{"formula": "ordered Fr2KI2.5Br0.5", "sg": "#12", "xc": "DFT (PBEsol)", "remark": "doubtful", "hole mass (harmonic mean over directions) [m_e]": 1.229}
{"formula": "KTlS", "sg": "#11", "xc": "DFT (PBEsol)", "hole mass (harmonic mean over directions) [m_e]": 0.875, "shear modulus (Hill average) [GPa]": 9.67, "Young's modulus (Hill average) [GPa]": 24.78, "Poisson's ratio (Hill average)": 0.282, "longitudinal speed of sound in a polycrystal [km/s]": 2.526}
{"formula": "ordered Mg0.5Cd0.25Zn0.25O", "sg": "#111", "xc": "DFT (r2SCAN)", "hole mass (harmonic mean over directions) [m_e]": 0.878}
{"formula": "MgZn2Al2O6", "sg": "#160", "xc": "DFT (r2SCAN)", "hole mass (harmonic mean over directions) [m_e]": 1.215}
{"formula": "Rb2Li2ThO4", "sg": "#12", "xc": "mBEEF", "remark": "doubtful", "hole mass (harmonic mean over directions) [m_e]": 3.408}
{"formula": "Hf4N4SO", "sg": "Cmmm", "xc": "DFT (LDA)", "remark": "doubtful", "hole mass (harmonic mean over directions) [m_e]": 0.600}
{"formula": "Cd5ZnSTe5", "sg": "#156", "xc": "DFT (PBEsol)", "remark": "doubtful: the gap is so narrow that the bands may be inverted", "hole mass (harmonic mean over directions) [m_e]": 0.149}
{"formula": "LiScAlBiO6", "sg": "#146", "xc": "BEEF-vdW", "hole mass (harmonic mean over directions) [m_e]": 3.651, "shear modulus (Hill average) [GPa]": 67.33, "Young's modulus (Hill average) [GPa]": 171.4, "elastic constant C11 [GPa]": 225.7, "elastic constant C12 [GPa]": 92.63, "elastic constant C13 [GPa]": 65.97}
{"formula": "Cu2SnCl6", "sg": "R-3", "xc": "TM", "remark": "doubtful", "hole mass (harmonic mean over directions) [m_e]": 4.483}
{"formula": "ordered Mg0.4Zn0.6O", "sg": "#44", "xc": "hybrid DFT (HSE06)", "hole mass (harmonic mean over directions) [m_e]": 1.197, "shear modulus (Hill average) [GPa]": 47.66, "Young's modulus (Hill average) [GPa]": 128.1, "Poisson's ratio (Hill average)": 0.344, "longitudinal speed of sound in a polycrystal [km/s]": 6.644, "transverse speed of sound in a polycrystal [km/s]": 3.242}
{"formula": "PbHgSSe", "sg": "#156", "xc": "GLLB-SC", "hole mass (harmonic mean over directions) [m_e]": 0.726}
{"formula": "Tl3TeBr", "sg": "#12", "xc": "r²SCAN+rVV10", "hole mass (harmonic mean over directions) [m_e]": 0.973}
{"formula": "CdHfN2", "sg": "R-3m", "xc": "DFT (r2SCAN)", "remark": "doubtful", "hole mass (harmonic mean over directions) [m_e]": 0.391}
{"formula": "ordered Sc0.25In0.25Al0.5N", "sg": "#10", "xc": "optB86b-vdW", "remark": "doubtful", "hole mass (harmonic mean over directions) [m_e]": 0.568}
{"formula": "KBiF4", "sg": "#141", "xc": "DFT (PBEsol)", "hole mass (harmonic mean over directions) [m_e]": 3.404, "shear modulus (Hill average) [GPa]": 25.22, "Young's modulus (Hill average) [GPa]": 66.87, "elastic constant C11 [GPa]": 89.88, "elastic constant C12 [GPa]": 45.49}
{"formula": "SrZn2TeO6", "sg": "#148", "xc": "hybrid DFT (HSE06)", "remark": "doubtful", "hole mass (harmonic mean over directions) [m_e]": 2.494}